Calculated properties

HSE06 run on PtPdV₆SiGe₃ (Pm, No. 6) finished: mean density of states in a window of roughly ±0.4 eV centred on EF = 0.441 states/eV per atom
r2SCAN run on Fe₂Pt₅Ni₃ (P4/mmm, No. 123), Cu_Ni defect (site 1 of 2), with 8.33% copper finished: mean density of states in a window of roughly ±0.4 eV centred on EF = 0.878 states/eV per atom, spin polarization around the Fermi energy = -59.32 %, net μ_spin per cell = 43.17 Bohr magnetons, maximum spin magnetic moment on a single atom = 3.316 Bohr magnetons
r2SCAN run on U₂N₂S (P-3m1, No. 164) finished: mean density of states in a window of roughly ±0.4 eV centred on EF = 0.871 states/eV per atom, spin polarization around the Fermi energy = 98.01 %, maximum spin magnetic moment on a single atom = 1.583 Bohr magnetons; vs observed: ordered moment 1.3 μB (for U, 4.2 K)
r2SCAN run on BaIrPtGa₂ (P4/nmm, No. 129), neutral Pt_Ir defect, 30 atoms/cell finished: mean density of states in a window of roughly ±0.4 eV centred on EF = 0.420 states/eV per atom
PBEsol run on TiAu (P4/mmm, No. 123), Ta_Ti defect, 1/16 substitution finished: mean density of states in a window of roughly ±0.4 eV centred on EF = 1.149 states/eV per atom
BLYP run on La3FeC3 (Cmcm) finished: mean density of states in a window of roughly ±0.4 eV centred on EF = 0.624 states/eV per atom, spin polarization around the Fermi energy = -0.38 %, maximum spin magnetic moment on a single atom = 0.558 Bohr magnetons
r2SCAN run on Cu₂GeS₃ (Imm2, No. 44), Sn_S defect (next to 2 Cu and 2 Ge), 1/15 substitution (remark: doubtful: the average over energy may be far from the value at the Fermi level itself, and can even change the other way) finished: mean density of states in a window of roughly ±0.4 eV centred on EF = 0.161 states/eV per atom
LDA run on 2H-NbSe₂, Pt_Nb defect, 1/8 substitution (remark: doubtful: the average over energy may be far from the value at the Fermi level itself, and can even change the other way) finished: mean density of states in a window of roughly ±0.4 eV centred on EF = 0.532 states/eV per atom
GAM run on V₄Mo₅ (C2/m, No. 12), neutral Vac_Mo defect (site 2 of 3), 36 atoms/cell finished: mean density of states in a window of roughly ±0.4 eV centred on EF = 0.858 states/eV per atom
MS0 run on Hf4Co7Ge6 (Im-3m), W substituting for Co (6-fold site), 1 in 14 finished: mean density of states in a window of roughly ±0.4 eV centred on EF = 0.453 states/eV per atom
r2SCAN run on Heusler MnCo₂Ge, As_Co defect, with 25% arsenic finished: mean density of states in a window of roughly ±0.4 eV centred on EF = 0.553 states/eV per atom, spin polarization around the Fermi energy = -24.97 %, net μ_spin per cell = 10.07 Bohr magnetons, maximum spin magnetic moment on a single atom = 3.681 Bohr magnetons
r2SCAN run on Sc6ZnBi2 (P-62m), neutral Zn-on-Bi antisite, 27-atom cell finished: mean density of states in a window of roughly ±0.4 eV centred on EF = 1.242 states/eV per atom
HSE06 run on Nb2FePd (P4/mmm) finished: mean density of states in a window of roughly ±0.4 eV centred on EF = 0.716 states/eV per atom
optB88-vdW run on Ag₄BiSb (F-43m, No. 216), neutral Nᵢ defect, 24 atoms/cell finished: mean density of states in a window of roughly ±0.4 eV centred on EF = 0.351 states/eV per atom
rMS-RPBEl run on HfTa5Mo6 (Immm), neutral O interstitial, 24-atom cell finished: mean density of states in a window of roughly ±0.4 eV centred on EF = 0.732 states/eV per atom
HSE06 run on Zr₂Cu₂Ga₃ (P2₁/m, No. 11), neutral Gaᵢ defect, 28 atoms/cell (remark: doubtful: the average over energy may be far from the value at the Fermi level itself, and can even change the other way) finished: mean density of states in a window of roughly ±0.4 eV centred on EF = 0.230 states/eV per atom
HSE06 run on MgScNi (P4/mmm, No. 123) finished: mean density of states in a window of roughly ±0.4 eV centred on EF = 0.465 states/eV per atom
PBEsol run on HfSnS₂Te₂ (Cm, No. 8) finished: mean density of states in a window of roughly ±0.4 eV centred on EF = 0.323 states/eV per atom
HSE06 run on CaMg₄Rh (Pmma, No. 51), neutral Mg_Ca defect, 24 atoms/cell finished: mean density of states in a window of roughly ±0.4 eV centred on EF = 0.422 states/eV per atom
mTASK run on Sr2Ir4ZnSn3 (P-4m2) finished: mean density of states in a window of roughly ±0.4 eV centred on EF = 0.355 states/eV per atom
r2SCAN run on TaW₂MoAs₆ (Cm, No. 8), neutral V_W defect (8-fold site), 30 atoms/cell finished: mean density of states in a window of roughly ±0.4 eV centred on EF = 0.406 states/eV per atom
r2SCAN run on δ-HfN, Li_Hf defect, with 25% lithium finished: mean density of states in a window of roughly ±0.4 eV centred on EF = 0.113 states/eV per atom
r2SCAN run on CaRu₂BGe₂ (P4/mmm, No. 123) finished: mean density of states in a window of roughly ±0.4 eV centred on EF = 0.337 states/eV per atom
r2SCAN+SOC run on Mo₃Se₃I (R-3, No. 148) finished: mean density of states in a window of roughly ±0.4 eV centred on EF = 0.479 states/eV per atom
PBEsol run on AgAu₂Sn (Cmc2₁, No. 36) finished: mean density of states in a window of roughly ±0.4 eV centred on EF = 0.342 states/eV per atom, max. Γ phonon freq. (computed cell) = 153.9 cm⁻¹
HSE06 run on AgZn2MnS4 (I-42m), Ga substituting for Zn, 1 in 8 finished: mean density of states in a window of roughly ±0.4 eV centred on EF = 0.218 states/eV per atom, spin polarization around the Fermi energy = 96.01 %, net μ_spin per cell = 17 Bohr magnetons, maximum spin magnetic moment on a single atom = 4.314 Bohr magnetons
optB88-vdW run on Nb₂W₂S₅Te₃ (P3m1, No. 156) finished: mean density of states in a window of roughly ±0.4 eV centred on EF = 0.487 states/eV per atom
MS2 run on Au14AgAl (P4/mmm) finished: mean density of states in a window of roughly ±0.4 eV centred on EF = 0.303 states/eV per atom
PBEsol run on TiPt₇ (C2/m, No. 12), Mo_Ti defect, 1/4 substitution finished: mean density of states in a window of roughly ±0.4 eV centred on EF = 0.915 states/eV per atom
AM05 run on W₂Ru₃Ir₃ (P-6m2, No. 187) finished: mean density of states in a window of roughly ±0.4 eV centred on EF = 0.592 states/eV per atom
PBEsol run on RhAgP₂O₈ (C2/m, No. 12), neutral V_O defect (site 2 of 3), 36 atoms/cell finished: mean density of states in a window of roughly ±0.4 eV centred on EF = 0.470 states/eV per atom, spin polarization around the Fermi energy = -0.48 %, net μ_spin per cell = 0.172 Bohr magnetons, maximum spin magnetic moment on a single atom = 0.074 Bohr magnetons
optB88-vdW run on SrRu₂BGe₂ (P4/mmm, No. 123), Ba_Sr defect, 1/4 substitution finished: mean density of states in a window of roughly ±0.4 eV centred on EF = 0.438 states/eV per atom